First-principles data

additional Cl atom in a-Mo₂C, mean over cells, without zero-point energy by DFT (r2SCAN) (remark: not checked against measurements; an unconverged hop may be higher; for H in metallic glasses such barriers are mostly above the measured ones; a learned potential made the glass) → activation energy of permeation (per atom, from Cl2 gas) 4.33 eV
additional C atom in a-Ta₄N, in one cell, at the highest saddle of the easiest endless path, with nearby atoms Ta 2.00, Ta 2.04, Ta 2.08, Ta 2.11 Å away, without zero-point energy by RPBE on rescaled r2SCAN geometries (remark: not checked against measurements; for H in metallic glasses such barriers are mostly above the measured ones; a learned potential made the glass) → activation energy of permeation (per atom, from diamond) 1.02 eV, activation energy of diffusion 2.53 eV
an extra S atom in amorphous Ta36Si14N50, mean over cells, without zero-point energy by DFT (r2SCAN) (remark: not checked against measurements; a cell of the glass isn't fully settled; the settled glass's own saddles weren't calculated, which makes the barrier unsure; leaves out a cell with no converged saddle; for H in metallic glasses such barriers are mostly above the measured ones; a learned potential made the glass) → activation energy of permeation (per atom, from triplet S2 gas) 2.45 eV
an extra O atom in amorphous Pd80Si20, in one cell, at the highest saddle of the easiest endless path, with nearby atoms Pd 2.04, Pd 2.04, Pd 2.08, Pd 2.25 Å away, without zero-point energy by PBEsol on rescaled r2SCAN geometries (remark: not checked against measurements; for H in metallic glasses such barriers are mostly above the measured ones; a learned potential made the glass) → activation energy of permeation (per atom, from triplet O2 gas) 0.71 eV, activation energy of diffusion 1.37 eV
additional B atom in a-W₂N, in one cell, at the highest saddle of the easiest endless path, with nearby atoms W 2.03, W 2.11, N 2.31, W 2.41, W 2.53 Å away, without zero-point energy by DFT (r2SCAN) (remark: not checked against measurements; a cell of the glass isn't fully settled; the settled glass's own saddles weren't calculated, which makes the barrier unsure; for H in metallic glasses such barriers are mostly above the measured ones; a learned potential made the glass) → activation energy of permeation (per atom, from α-rhombohedral B) 1.33 eV, activation energy of diffusion 2.41 eV
additional F atom in a-Ti₄₇N₃₃O₂₀, mean over cells, without zero-point energy by PBEsol on rescaled r2SCAN geometries (remark: not checked against measurements; the glass itself settled at a saddle, which makes this unsure; a cell of the glass isn't fully settled; the settled glass's own saddles weren't calculated, which makes the barrier unsure; for H in metallic glasses such barriers are mostly above the measured ones; a learned potential made the glass) → activation energy of permeation (per atom, from F2 gas) -1.98 eV
an extra O atom in amorphous Mo36Si18N46, in one cell, at the highest saddle of the easiest endless path, with nearby atoms Mo 1.91, Mo 1.98, Mo 2.03, Mo 2.04 Å away, without zero-point energy by PBEsol on rescaled r2SCAN geometries (remark: not checked against measurements; the glass itself settled at a saddle, which makes this unsure; for H in metallic glasses such barriers are mostly above the measured ones; a learned potential made the glass) → activation energy of permeation (per atom, from triplet O2 gas) -0.19 eV